Simulation summary

1. Rb8K4AsP3 (#44): SG4 energy of mixing from Rb2KAs and Rb2KP in the P63/mmc structure 0.694 meV/atom